Simulation summary

HfSnZr2S8 [No. 10] by rev-vdW-DF2 => energy of mixing from HfZrS4 and SnZrS4 in the P2/m structure 16.72 meV/atom